{"compound": "three-step thermal ALD of Ru on the Ru(0001) surface with sequential [RuCl2(CO)3]2, O3 and H2 exposures", "system": "doses: 10 Pa for 2 s then 100 Pa for 10 s then 100 Pa for 10 s, with 5 s purges", "method": "a mean-field microkinetic model on r2SCAN+rVV10//rev-vdW-DF2 (worse than guessing on published processes)", "remark": "this model missed its lab check; the model has no sink for the precursor's carbon, so any that stays limits growth; self-limited growth", "net Ru loading per cycle at T = 200 °C [atoms/nm²]": 1.3, "net Ru loading per cycle at T = 300 °C [atoms/nm²]": 3.2}